Calculated properties

We ran HSE06 on an O vacancy with added H near the interface of amorphous Al2O3 on β-Ga2O3(-201) (0.7 Å into the amorphous Al2O3 from interface 2) (remark: one site in one model; not checked against measurements) and found that its binding energy (positive if bound) relative to interstitial H 4.3 Å into the β-Ga2O3 (Fermi level at the CBM of β-Ga2O3) is 1.79 eV.